First-principles data

MS2 predicts that ScGaSi$_2$O$_7$ (C2) (at a pressure of 10 GPa) has a computed E$_g$ of 4.9 eV.